| crystal | symmetry | case | theory | remark | mean electron mass [m_e] | lab value |
|---|---|---|---|---|---|---|
| C10H6Se2 | P-1, #2 | - | r²SCAN+D3(BJ) | - | 1.40 | - |
| KTlCdZrS4 | I222 | - | PBEsol | - | 0.75 | - |
| Cd2MgTe7Zn4 | R3m, #160 | - | r2SCAN | - | 0.12 | - |
| Bi2GeTe4 | R-3m, #166 | uniaxial [11-20] strain of -1.2% | TASK | - | 0.21 | - |
| AlAsGa5P5 | P3m1, #156 | - | SCAN | doubtful | 0.31 | - |
| Mg4SSe4Zn | P1, #1 | uniaxial [001] strain of -1% | HSE06 | - | 0.20 | - |
| rh-In2O3 | - | under +1.5% shear between [0001] and [1-100] | GLLB-SC | doubtful: the differences between the cells may be largely numerical noise or rounding | 0.23 | unstrained In2O3 (Ia-3): electron mass 0.3 m_e (crystalline) |
| Cd3S6Se2Zn5 | P3m1, #156 | - | PBEsol | - | 0.13 | - |
| AlInS3 | R3m, #160 | - | r2SCAN | - | 0.26 | - |
| P4S9 | P21/c, #14 | uniaxial [100] strain of -2% | r²SCAN+D4 | doubtful | 1.57 | - |
| C6H6S6 | P21/c | +0.8% uniaxial strain along [010] | r²SCAN+D4 | - | 1.55 | - |
| As3B4GaPSb | P1, #1 | P = 12 GPa | BLYP+D3(BJ) | doubtful | 0.31 | - |
| F6KTa | R-3m, #166 | - | r2SCAN | doubtful | 6.26 | - |
| HfSn3S7Se | R3m | - | PBEsol | - | 0.41 | - |
| O2S | Aea2, #41 | P = 6 GPa | HSE12s | - | 1.51 | - |
| BaCa5O8Zr | Immm, #71 | - | r2SCAN | - | 0.71 | - |